Relaxed structures from a DFT study of these cases:
- the etch step (*O)(*Si)(*SiF)SiF + F(g) → (*O)(*Si)SiF2 + *SiF• (F• breaking the Si-Si dimer bond; O inserted in one of its back bonds) on Si(100)-(2×1), with one F on each dimer atom
- the etch step F(g) → F (on its neighbour Si), with the surface's Si-Si parted (the first reaction of F• near the Si-Si dimer bond of (*O)(*Si)(*SiF)SiF; O inserted in one of its back bonds) on Si(100)-(2×1), with one F on each dimer atom

They can include metastable forms and reference structures, such as a clean host or a free molecule. Learned potentials proposed many of the starting structures, and made any amorphous part.

A slab (F9H16OSi56, net moment 1 μB), relaxed in r2SCAN+rVV10 with the first 32 atoms held:
82
Lattice="10.8715 0 0 0 10.8715 0 0 0 25" pbc="T T F"
H 0.806 0.806 6.004
H 6.24 0.804 6
H 1.912 1.912 6.004
H 7.35 1.914 6
H 3.523 3.523 6.004
H 8.957 3.522 6
H 4.63 4.63 6.004
H 10.068 4.632 6
H 0.804 6.24 6
H 6.241 6.241 6.004
H 1.914 7.35 6
H 7.348 7.348 6.004
H 3.522 8.957 6
H 8.959 8.959 6.004
H 4.632 10.068 6
H 10.066 10.066 6.004
Si 0 0 6.927
Si 5.436 0 6.927
Si 2.718 2.718 6.927
Si 8.154 2.718 6.927
Si 0 5.436 6.927
Si 5.436 5.436 6.927
Si 2.718 8.154 6.927
Si 8.154 8.154 6.927
Si 4.077 1.359 8.286
Si 9.513 1.359 8.286
Si 1.359 4.077 8.286
Si 6.795 4.077 8.286
Si 4.077 6.795 8.286
Si 9.513 6.795 8.286
Si 1.359 9.513 8.286
Si 6.795 9.513 8.286
Si 8.129 0.024 9.647
Si 5.45 2.702 9.647
Si 10.865 2.728 9.642
Si 8.17 5.415 9.633
Si 2.7 5.453 9.644
Si 0.023 8.129 9.642
Si 5.422 8.162 9.64
Si 2.731 10.869 9.646
Si 4.079 4.085 10.945
Si 6.797 6.781 10.937
Si 9.517 9.512 10.92
Si 1.378 1.387 10.97
Si 9.5 4.057 11.036
Si 4.077 9.514 11.04
Si 6.779 1.362 11.075
Si 1.355 6.779 11.07
Si 8.152 8.158 12.249
Si 2.727 2.777 12.326
Si 5.443 5.423 12.281
Si 0.002 10.87 12.252
Si 10.833 5.412 12.431
Si 2.712 8.173 12.428
Si 8.151 2.723 12.453
Si 5.409 10.864 12.454
Si 9.513 1.244 13.707
Si 3.988 1.395 13.748
Si 9.45 6.838 13.703
Si 4.216 6.852 13.674
Si 6.867 9.48 13.714
Si 1.3 9.555 13.712
Si 1.244 3.944 13.753
Si 6.754 4.142 13.757
Si 0.402 2.114 14.94
Si 5.998 7.701 14.928
Si 10.379 8.621 14.904
Si 8.668 10.32 14.937
Si 2.179 0.469 14.953
Si 5.507 2.624 15.049
O 1.972 4.799 14.979
Si 7.669 5.954 14.952
Si 3.504 5.271 15.223
F 6.613 1.529 15.464
F 0.027 2.54 16.437
F 5.562 8.097 16.416
F 10.784 8.222 16.401
F 2.582 0.074 16.45
F 4.96 3.092 16.474
F 8.071 5.571 16.452
F 8.379 10.628 16.478
F 3.624 5.74 16.727

A slab (F9H16OSi56), relaxed in r2SCAN+rVV10 with the first 32 atoms held:
82
Lattice="10.8715 0 0 0 10.8715 0 0 0 25" pbc="T T F"
H 0.806 0.806 6.004
H 6.24 0.804 6
H 1.912 1.912 6.004
H 7.35 1.914 6
H 3.523 3.523 6.004
H 8.957 3.522 6
H 4.63 4.63 6.004
H 10.068 4.632 6
H 0.804 6.24 6
H 6.241 6.241 6.004
H 1.914 7.35 6
H 7.348 7.348 6.004
H 3.522 8.957 6
H 8.959 8.959 6.004
H 4.632 10.068 6
H 10.066 10.066 6.004
Si 0 0 6.927
Si 5.436 0 6.927
Si 2.718 2.718 6.927
Si 8.154 2.718 6.927
Si 0 5.436 6.927
Si 5.436 5.436 6.927
Si 2.718 8.154 6.927
Si 8.154 8.154 6.927
Si 4.077 1.359 8.286
Si 9.513 1.359 8.286
Si 1.359 4.077 8.286
Si 6.795 4.077 8.286
Si 4.077 6.795 8.286
Si 9.513 6.795 8.286
Si 1.359 9.513 8.286
Si 6.795 9.513 8.286
Si 8.132 0.018 9.64
Si 5.451 2.701 9.649
Si 10.862 2.73 9.645
Si 2.701 5.448 9.641
Si 8.166 5.417 9.632
Si 0.029 8.122 9.645
Si 5.408 8.184 9.645
Si 2.733 10.867 9.659
Si 4.079 4.085 10.942
Si 6.801 6.804 10.913
Si 9.522 9.511 10.914
Si 1.379 1.39 10.973
Si 9.49 4.061 11.038
Si 6.791 1.356 11.065
Si 1.36 6.767 11.075
Si 4.071 9.522 11.083
Si 8.156 8.159 12.245
Si 0.008 10.86 12.247
Si 2.731 2.777 12.339
Si 5.467 5.426 12.256
Si 10.826 5.403 12.435
Si 5.433 0.022 12.485
Si 8.145 2.707 12.465
Si 2.726 8.127 12.463
Si 9.547 1.258 13.711
Si 6.732 4.12 13.705
Si 4.24 6.791 13.704
Si 9.431 6.823 13.698
Si 1.295 9.531 13.699
Si 6.879 9.479 13.714
Si 4.041 1.452 13.778
Si 1.255 3.964 13.774
Si 2.202 0.446 14.933
O 1.974 4.889 14.938
Si 7.631 5.908 14.941
Si 6.006 7.695 14.924
Si 10.36 8.623 14.923
Si 8.666 10.347 14.932
Si 0.444 2.112 14.963
Si 3.538 5.217 15.281
Si 4.602 3.065 15.473
F 5.93 2.846 16.331
F 8.073 5.541 16.431
F 5.587 8.102 16.413
F 10.767 8.223 16.416
F 8.279 10.741 16.433
F 2.592 10.816 16.398
F 0.045 2.509 16.459
F 3.473 2.596 16.544
F 3.582 5.847 16.738

A slab (F9H16OSi56, net moment 1 μB), relaxed in r2SCAN+rVV10 with the first 32 atoms held:
82
Lattice="10.8715 0 0 0 10.8715 0 0 0 25" pbc="T T F"
H 0.806 0.806 6.004
H 6.24 0.804 6
H 1.912 1.912 6.004
H 7.35 1.914 6
H 3.523 3.523 6.004
H 8.957 3.522 6
H 4.63 4.63 6.004
H 10.068 4.632 6
H 0.804 6.24 6
H 6.241 6.241 6.004
H 1.914 7.35 6
H 7.348 7.348 6.004
H 3.522 8.957 6
H 8.959 8.959 6.004
H 4.632 10.068 6
H 10.066 10.066 6.004
Si 0 0 6.927
Si 5.436 0 6.927
Si 2.718 2.718 6.927
Si 8.154 2.718 6.927
Si 0 5.436 6.927
Si 5.436 5.436 6.927
Si 2.718 8.154 6.927
Si 8.154 8.154 6.927
Si 4.077 1.359 8.286
Si 9.513 1.359 8.286
Si 1.359 4.077 8.286
Si 6.795 4.077 8.286
Si 4.077 6.795 8.286
Si 9.513 6.795 8.286
Si 1.359 9.513 8.286
Si 6.795 9.513 8.286
Si 8.131 0.018 9.64
Si 5.449 2.701 9.645
Si 10.866 2.728 9.641
Si 2.7 5.449 9.641
Si 8.167 5.418 9.629
Si 0.029 8.123 9.644
Si 5.408 8.187 9.645
Si 2.734 10.864 9.658
Si 4.069 4.075 10.941
Si 6.799 6.805 10.912
Si 9.518 9.508 10.913
Si 1.377 1.385 10.97
Si 9.5 4.063 11.03
Si 6.782 1.354 11.065
Si 1.361 6.77 11.075
Si 4.071 9.523 11.089
Si 5.449 5.433 12.236
Si 8.154 8.16 12.246
Si 0.006 10.855 12.242
Si 2.72 2.77 12.336
Si 8.167 2.693 12.437
Si 10.828 5.411 12.433
Si 5.426 0.029 12.493
Si 2.727 8.126 12.467
Si 6.819 4.188 13.635
Si 9.544 1.249 13.705
Si 4.238 6.781 13.71
Si 9.448 6.842 13.705
Si 1.293 9.533 13.701
Si 6.873 9.48 13.714
Si 4.014 1.447 13.795
Si 1.247 3.959 13.767
Si 2.19 0.439 14.931
O 1.978 4.863 14.943
Si 7.664 5.936 14.941
Si 6.007 7.693 14.922
Si 10.369 8.631 14.92
Si 8.662 10.343 14.93
Si 0.434 2.109 14.956
Si 3.54 5.198 15.28
Si 4.552 3.024 15.506
F 5.98 2.875 16.201
F 8.071 5.529 16.431
F 5.588 8.091 16.414
F 10.768 8.232 16.417
F 8.276 10.743 16.431
F 2.572 10.816 16.403
F 0.036 2.51 16.452
F 3.534 2.558 16.663
F 3.593 5.821 16.739

A slab (F9H16OSi56, net moment 1 μB), relaxed in r2SCAN+rVV10 with the first 32 atoms held:
82
Lattice="10.8715 0 0 0 10.8715 0 0 0 25" pbc="T T F"
H 0.806 0.806 6.004
H 6.24 0.804 6
H 1.912 1.912 6.004
H 7.35 1.914 6
H 3.523 3.523 6.004
H 8.957 3.522 6
H 4.63 4.63 6.004
H 10.068 4.632 6
H 0.804 6.24 6
H 6.241 6.241 6.004
H 1.914 7.35 6
H 7.348 7.348 6.004
H 3.522 8.957 6
H 8.959 8.959 6.004
H 4.632 10.068 6
H 10.066 10.066 6.004
Si 0 0 6.927
Si 5.436 0 6.927
Si 2.718 2.718 6.927
Si 8.154 2.718 6.927
Si 0 5.436 6.927
Si 5.436 5.436 6.927
Si 2.718 8.154 6.927
Si 8.154 8.154 6.927
Si 4.077 1.359 8.286
Si 9.513 1.359 8.286
Si 1.359 4.077 8.286
Si 6.795 4.077 8.286
Si 4.077 6.795 8.286
Si 9.513 6.795 8.286
Si 1.359 9.513 8.286
Si 6.795 9.513 8.286
Si 2.728 0 9.641
Si 8.132 0.022 9.646
Si 5.453 2.7 9.64
Si 10.865 2.731 9.642
Si 8.166 5.42 9.645
Si 2.697 5.457 9.643
Si 0.023 8.128 9.643
Si 5.422 8.159 9.641
Si 4.069 4.073 10.929
Si 9.514 9.507 10.925
Si 1.368 1.376 10.969
Si 9.522 4.074 11.044
Si 6.778 6.775 10.961
Si 4.076 9.519 11.025
Si 6.787 1.367 11.068
Si 1.361 6.788 11.076
Si 2.728 2.763 12.309
Si 5.411 5.393 12.294
Si 8.151 8.153 12.259
Si 0.001 10.859 12.263
Si 8.165 2.732 12.437
Si 2.722 8.189 12.424
Si 5.415 10.863 12.432
Si 10.859 5.423 12.459
Si 9.529 1.273 13.702
Si 4 1.383 13.721
Si 6.764 4.129 13.736
Si 9.456 6.847 13.725
Si 4.207 6.855 13.668
Si 1.298 9.549 13.737
Si 6.868 9.5 13.706
Si 1.302 3.951 13.768
Si 2.196 0.473 14.946
Si 0.428 2.126 14.939
Si 7.657 5.953 14.941
Si 5.996 7.716 14.905
Si 10.349 8.656 14.93
Si 8.653 10.366 14.923
Si 5.394 2.733 15.03
O 2.081 4.725 15
Si 3.051 5.93 15.435
F 6.378 1.751 15.848
F 2.175 7.084 16.071
F 2.61 0.1 16.447
F 0.046 2.544 16.437
F 8.032 5.568 16.448
F 5.527 8.088 16.392
F 10.637 8.32 16.465
F 8.329 10.698 16.452
F 4.017 5.41 16.572

A slab (F9H16OSi56), relaxed in r2SCAN+rVV10 with the first 32 atoms held:
82
Lattice="10.8715 0 0 0 10.8715 0 0 0 25" pbc="T T F"
H 0.806 0.806 6.004
H 6.24 0.804 6
H 1.912 1.912 6.004
H 7.35 1.914 6
H 3.523 3.523 6.004
H 8.957 3.522 6
H 4.63 4.63 6.004
H 10.068 4.632 6
H 0.804 6.24 6
H 6.241 6.241 6.004
H 1.914 7.35 6
H 7.348 7.348 6.004
H 3.522 8.957 6
H 8.959 8.959 6.004
H 4.632 10.068 6
H 10.066 10.066 6.004
Si 0 0 6.927
Si 5.436 0 6.927
Si 2.718 2.718 6.927
Si 8.154 2.718 6.927
Si 0 5.436 6.927
Si 5.436 5.436 6.927
Si 2.718 8.154 6.927
Si 8.154 8.154 6.927
Si 4.077 1.359 8.286
Si 9.513 1.359 8.286
Si 1.359 4.077 8.286
Si 6.795 4.077 8.286
Si 4.077 6.795 8.286
Si 9.513 6.795 8.286
Si 1.359 9.513 8.286
Si 6.795 9.513 8.286
Si 2.729 -0.001 9.648
Si 8.133 0.019 9.638
Si 0 2.727 9.633
Si 5.45 2.699 9.636
Si 8.158 5.424 9.627
Si 2.7 5.456 9.638
Si 0.027 8.127 9.634
Si 5.419 8.165 9.64
Si 4.072 4.075 10.93
Si 6.791 6.791 10.947
Si 9.524 9.51 10.915
Si 1.382 1.394 10.973
Si 9.507 4.069 11.009
Si 4.071 9.51 11.05
Si 6.778 1.359 11.058
Si 1.358 6.78 11.066
Si 8.158 8.161 12.236
Si 0.02 10.86 12.234
Si 2.714 2.784 12.312
Si 5.447 5.405 12.25
Si 5.421 0.006 12.444
Si 8.179 2.698 12.402
Si 10.825 5.428 12.406
Si 2.706 8.158 12.441
Si 9.536 1.244 13.675
Si 3.965 1.38 13.725
Si 1.217 3.955 13.731
Si 6.853 4.174 13.672
Si 4.24 6.828 13.67
Si 9.468 6.866 13.69
Si 6.869 9.482 13.692
Si 1.304 9.565 13.718
Si 5.389 2.826 14.843
Si 2.162 0.493 14.934
Si 0.401 2.127 14.924
Si 7.694 5.979 14.908
Si 6.021 7.698 14.908
Si 10.381 8.644 14.901
Si 8.661 10.341 14.909
O 1.889 4.858 14.977
Si 3.294 5.521 15.306
F 4.293 4.117 15.6
F 5.934 2.283 16.226
F 2.58 0.104 16.433
F 10.869 2.555 16.417
F 8.072 5.548 16.406
F 5.578 8.084 16.401
F 10.784 8.23 16.398
F 8.278 10.751 16.41
F 3.3 6.1 16.759

A slab (F9H16OSi56, net moment 1 μB), relaxed in r2SCAN+rVV10 with the first 32 atoms held:
82
Lattice="10.8715 0 0 0 10.8715 0 0 0 25" pbc="T T F"
H 0.806 0.806 6.004
H 6.24 0.804 6
H 1.912 1.912 6.004
H 7.35 1.914 6
H 3.523 3.523 6.004
H 8.957 3.522 6
H 4.63 4.63 6.004
H 10.068 4.632 6
H 0.804 6.24 6
H 6.241 6.241 6.004
H 1.914 7.35 6
H 7.348 7.348 6.004
H 3.522 8.957 6
H 8.959 8.959 6.004
H 4.632 10.068 6
H 10.066 10.066 6.004
Si 0 0 6.927
Si 5.436 0 6.927
Si 2.718 2.718 6.927
Si 8.154 2.718 6.927
Si 0 5.436 6.927
Si 5.436 5.436 6.927
Si 2.718 8.154 6.927
Si 8.154 8.154 6.927
Si 4.077 1.359 8.286
Si 9.513 1.359 8.286
Si 1.359 4.077 8.286
Si 6.795 4.077 8.286
Si 4.077 6.795 8.286
Si 9.513 6.795 8.286
Si 1.359 9.513 8.286
Si 6.795 9.513 8.286
Si 2.728 0 9.641
Si 8.133 0.021 9.646
Si 5.453 2.7 9.64
Si 10.865 2.731 9.642
Si 8.166 5.42 9.645
Si 2.697 5.456 9.643
Si 0.023 8.128 9.643
Si 5.422 8.159 9.641
Si 4.069 4.072 10.929
Si 9.514 9.506 10.925
Si 1.367 1.376 10.969
Si 9.522 4.075 11.044
Si 6.778 6.775 10.961
Si 4.075 9.519 11.026
Si 6.788 1.367 11.067
Si 1.361 6.788 11.075
Si 2.727 2.762 12.308
Si 5.411 5.394 12.293
Si 8.152 8.153 12.259
Si 0.001 10.858 12.263
Si 8.166 2.73 12.436
Si 2.721 8.189 12.424
Si 5.417 10.863 12.431
Si 10.86 5.423 12.459
Si 9.529 1.272 13.702
Si 3.999 1.381 13.72
Si 6.766 4.131 13.734
Si 9.456 6.847 13.726
Si 4.208 6.855 13.667
Si 1.298 9.548 13.737
Si 6.869 9.499 13.707
Si 1.301 3.95 13.768
Si 2.195 0.473 14.947
Si 0.427 2.126 14.939
Si 7.657 5.954 14.941
Si 5.996 7.716 14.905
Si 10.349 8.655 14.931
Si 8.654 10.365 14.924
Si 5.4 2.728 15.024
O 2.084 4.721 14.999
Si 3.055 5.926 15.434
F 6.381 1.749 15.847
F 2.18 7.077 16.078
F 2.611 0.101 16.447
F 0.046 2.545 16.437
F 8.031 5.566 16.448
F 5.527 8.087 16.393
F 10.639 8.319 16.466
F 8.329 10.698 16.453
F 4.025 5.4 16.565
